{"compound": "Os2SiB2", "space_group": "P63/mmc", "method": "r2SCAN meta-GGA", "formation energy [eV per atom]": -0.14}